Computed values

We ran LAK on r2SCAN geometries on an O atom (bonded to 2 Ga and 1 Zn at 1.86 to 2.01 Å) in amorphous Ga-Zn oxide (Ga:Zn = 2:1) (defect-free, quenched sample 7) (remark: such values missed their lab check; a learned potential made the glass) and found that its ¹⁷O C_Q is 4.36 MHz.
We ran r2SCAN with semicore states on an O atom (bonded to 3 In and 1 Zn at 1.95 to 2.47 Å) in a-InZnO (In:Zn = 5:1) (pristine, quenched model 5) (remark: such values missed their lab check; a learned potential made the glass; the sign means little, as η is near 1) and found that its ¹⁷O C_Q is 2.09 MHz.
We ran LAK on r2SCAN geometries on an O atom (bonded to 2 In and 1 Ga; 3.48 Å from the defect) at an O vacancy with one H 4.1 Å away (charge -1; as H on metal; the missing O was bonded to 2 Ga and 1 Zn; the metals nearest to the vacant site are In at 2.0 Å, In at 2.1 Å, In at 2.4 Å, Ga at 2.8 Å and Ga at 3.5 Å) in amorphous form of InGaZnO4 (remark: such values missed their lab check; a learned potential made the glass; it may ionize in a larger cell; metals trap two of the electrons, and in HSE06 such forms are almost never as stable as charge +1) and found that its ¹⁷O C_Q is 4.57 MHz.
When an O atom (bonded to 1 Ga and 3 Zn; 3.66 Å from the defect) at interstitial H (charge +1; as a hydroxyl; nearest metals Ga at 2.4 Å, Zn at 2.4 Å, Ga at 2.7 Å, Ga at 2.7 Å and Zn at 2.9 Å) in a-GaZnO (Ga:Zn = 1:1) is calculated with LAK on r2SCAN geometries (remark: such values missed their lab check; a learned potential made the glass; includes a lasting rearrangement of the glass), the ¹⁷O C_Q is 2.42 MHz.
When an O atom (bonded to 2 In and 2 Zn; 2.62 Å from the defect) at an O vacancy holding one H (charge -1; as H on metal; the missing O was bonded to 1 In, 2 Ga and 1 Zn; nearest metals Ga at 1.8 Å, In at 1.9 Å, Ga at 2.3 Å, Zn at 2.3 Å and Ga at 3.5 Å) in amorphous 3:2:1 indium-gallium-zinc oxide is calculated with HSE06 on r2SCAN geometries (remark: such values missed their lab check; a learned potential made the glass; metals trap two of the electrons, and in HSE06 such forms are almost never as stable as charge +1), the ¹⁷O C_Q is 3.02 MHz.
When an O atom (bonded to 1 In and 2 Ga at 1.86 to 2.21 Å) in a-InGaO (In:Ga = 1:2) (pristine, quenched model 7) is calculated with LAK on r2SCAN geometries (remark: such values missed their lab check; a learned potential made the glass), the ¹⁷O C_Q is 3.77 MHz.
When an O atom (bonded to 2 In and 1 Ga at 1.91 to 2.20 Å) in a-InGaO (In:Ga = 2:1) (pristine, quenched model 3) is calculated with r2SCAN with semicore states (remark: such values missed their lab check; a learned potential made the glass), the ¹⁷O C_Q is 3.96 MHz.
We ran HSE06 on r2SCAN geometries on an O atom (bonded to 1 In and 2 Zn; 4.00 Å from the defect) at interstitial H (charge +1; as a hydroxyl; nearest metals Ga at 2.5 Å, In at 2.6 Å, In at 2.6 Å, In at 2.9 Å and In at 3.1 Å) in amorphous In-Ga-Zn oxide (In:Ga:Zn = 5:1:3) (remark: such values missed their lab check; a learned potential made the glass) and found that its ¹⁷O C_Q is 4.60 MHz.
When an O atom (bonded to 3 In and 1 Ga at 2.10 to 2.28 Å) in a-InGaO (In:Ga = 3:1) (pristine, quenched model 5) is calculated with r2SCAN with semicore states (remark: such values missed their lab check; a learned potential made the glass; the sign means little, as η is near 1), the ¹⁷O C_Q is -3.22 MHz.
When an O atom (bonded to 2 Ga and 1 Zn; 3.89 Å from the defect) at an O vacancy (charge +2; the missing O was bonded to 2 Ga and 1 Zn; nearest metals Ga at 2.3 Å, Zn at 2.4 Å, Ga at 2.6 Å, Ga at 3.5 Å and Ga at 3.6 Å) in amorphous 1:4:1 indium-gallium-zinc oxide is calculated with DFT (r2SCAN) (remark: such values missed their lab check; a learned potential made the glass), the ¹⁷O C_Q is 5.07 MHz and the electric field gradient asymmetry parameter is 0.77.
We ran LAK on r2SCAN geometries on an O atom (bonded to 2 Ga and 1 Zn at 1.82 to 2.04 Å) in amorphous 2:3:1 indium-gallium-zinc oxide (pristine, quenched model 6) (remark: such values missed their lab check; a learned potential made the glass) and found that its ¹⁷O C_Q is 5.07 MHz.
We ran LAK on r2SCAN geometries on an O atom (bonded to 1 In, 1 Ga and 2 Zn at 1.88 to 2.19 Å) in amorphous 2:1:3 indium-gallium-zinc oxide (pristine, quenched model 6) (remark: such values missed their lab check; a learned potential made the glass) and found that its ¹⁷O C_Q is -2.33 MHz.
We ran LAK on r2SCAN geometries on an O atom (bonded to 2 Ga and 1 Zn; 3.60 Å from the defect) at an O vacancy (charge +2; the missing O was bonded to 3 Ga; nearest metals Ga at 1.9 Å, Ga at 2.8 Å, Ga at 2.9 Å, Ga at 3.1 Å and Ga at 3.6 Å) in a-GaZnO (Ga:Zn = 5:1) (remark: such values missed their lab check; a learned potential made the glass; includes a lasting rearrangement of the glass) and found that its ¹⁷O C_Q is 4.57 MHz.
We ran HSE06 on r2SCAN geometries on an O atom (neighbours Ga at 1.87 Å (which has 4 O), Ga at 1.91 Å (3 O), Ga at 1.95 Å (5 O); 3.55 Å from the defect) at an O vacancy (charge 0; the missing O was bonded to 4 Ga; nearest metals Ga at 2.0 Å, Ga at 2.1 Å, Ga at 2.3 Å, Ga at 2.3 Å and Ga at 3.1 Å) in amorphous Ga2O3 (remark: such values missed their lab check; a learned potential made the glass) and found that its ¹⁷O C_Q is 5.67 MHz and its electric field gradient asymmetry parameter is 0.53.
When an O atom (bonded to 2 In and 2 Zn at 2.06 to 2.13 Å) in a-InZnO (In:Zn = 1:2) (pristine, quenched model 6) is calculated with r2SCAN with semicore states (remark: such values missed their lab check; a learned potential made the glass), the ¹⁷O C_Q is 1.75 MHz.
We ran LAK on r2SCAN geometries on an O atom (bonded to 2 In and 1 Ga; 3.16 Å from the defect) at an O vacancy holding one H (charge -1; as H on metal; the missing O was bonded to 3 In and 1 Zn; nearest metals In at 1.9 Å, Zn at 2.2 Å, In at 2.3 Å, In at 2.5 Å and Ga at 3.2 Å) in amorphous 4:1:1 indium-gallium-zinc oxide (remark: such values missed their lab check; a learned potential made the glass; it may ionize in a larger cell; metals trap two of the electrons, and in HSE06 such forms are almost never as stable as charge +1) and found that its ¹⁷O C_Q is 3.83 MHz.
When an O atom (bonded to 3 In and 1 Zn; 2.68 Å from the defect) at interstitial H (charge -1; as a hydroxyl; nearest metals Zn at 2.4 Å, In at 2.6 Å, In at 2.7 Å, Ga at 2.9 Å and Zn at 2.9 Å) in amorphous In-Ga-Zn oxide (In:Ga:Zn = 1:1:2) is calculated with DFT (r2SCAN) (remark: such values missed their lab check; a learned potential made the glass; it may ionize in a larger cell; metals trap two of the electrons, and in HSE06 such forms are almost never as stable as charge +1; includes a lasting rearrangement of the glass; the sign means little, as η is near 1), the ¹⁷O C_Q is 1.37 MHz and the electric field gradient asymmetry parameter is 0.90.
We ran LAK on r2SCAN geometries on an O atom (bonded to 3 In and 1 Zn at 1.93 to 2.31 Å) in amorphous In-Zn oxide (In:Zn = 2:1) (defect-free, quenched sample 8) (remark: such values missed their lab check; a learned potential made the glass) and found that its ¹⁷O C_Q is -1.44 MHz.
When an O atom (bonded to 1 Ga and 3 Zn; 3.51 Å from the defect) at an O vacancy holding one H (charge -1; as H on metal; the missing O was bonded to 1 Ga and 2 Zn; nearest metals Zn at 1.3 Å, Zn at 2.0 Å, Ga at 2.7 Å, Ga at 3.2 Å and Ga at 3.4 Å) in a-GaZnO (Ga:Zn = 1:2) is calculated with HSE06 on r2SCAN geometries (remark: such values missed their lab check; a learned potential made the glass; metals trap two of the electrons, and in HSE06 such forms are almost never as stable as charge +1), the ¹⁷O C_Q is -2.73 MHz.
When an O atom (bonded to 1 In and 3 Zn; 3.24 Å from the defect) at interstitial H (charge -1; as a hydroxyl; nearest metals Zn at 2.2 Å, Zn at 2.4 Å, Zn at 2.5 Å, Zn at 2.5 Å and Zn at 2.6 Å) in a-InZnO (In:Zn = 1:3) is calculated with DFT (r2SCAN) (remark: such values missed their lab check; a learned potential made the glass; it may ionize in a larger cell; metals trap two of the electrons, and in HSE06 such forms are almost never as stable as charge +1), the ¹⁷O C_Q is 3.23 MHz and the electric field gradient asymmetry parameter is 0.78.
When an O atom (bonded to 1 Ga and 2 Zn; 2.54 Å from the defect) at an O vacancy holding one H (charge +1; as H on metal; the missing O was bonded to 2 Ga and 1 Zn; nearest metals Ga at 1.8 Å, Ga at 1.8 Å, Zn at 2.6 Å, Zn at 3.2 Å and Ga at 3.4 Å) in amorphous 1:3:6 indium-gallium-zinc oxide is calculated with DFT (r2SCAN) (remark: such values missed their lab check; a learned potential made the glass), the ¹⁷O C_Q is 4.19 MHz and the electric field gradient asymmetry parameter is 0.69.
When an O atom (bonded to 1 In and 2 Ga; 2.97 Å from the defect) at an O vacancy holding one H (charge +1; as H on metal; the missing O was bonded to 1 In and 2 Ga; nearest metals Ga at 1.6 Å, In at 2.1 Å, Ga at 2.1 Å, In at 3.5 Å and Ga at 3.7 Å) in a-InGaO (In:Ga = 1:1) is calculated with DFT (r2SCAN) (remark: such values missed their lab check; a learned potential made the glass), the ¹⁷O C_Q is 5.52 MHz and the electric field gradient asymmetry parameter is 0.37.
We ran r2SCAN with semicore states on an O atom (bonded to 2 Ga at 1.79 to 1.82 Å) in a-InGaO (In:Ga = 1:5) (pristine, quenched model 4) (remark: such values missed their lab check; a learned potential made the glass) and found that its ¹⁷O C_Q is -6.76 MHz.
When an O atom (bonded to 2 Ga and 1 Zn at 1.86 to 2.06 Å) in amorphous Ga-Zn oxide (Ga:Zn = 1:5) (defect-free, quenched sample 7) is calculated with LAK on r2SCAN geometries (remark: such values missed their lab check; a learned potential made the glass), the ¹⁷O C_Q is 4.36 MHz.